Computed values

* gaseous Ta(NtBu)F3, name: (tert-butylimido)trifluorotantalum: PBE0-D3(BJ)//ωB97X-D3(BJ) (remark: not checked against measurements) vertical ionization energy 9.56 eV, IE_ad 8.98 eV, electron affinity E(optimized neutral) − E(optimized anion) 0.62 eV, vertical photodetachment energy of the anion 2.06 eV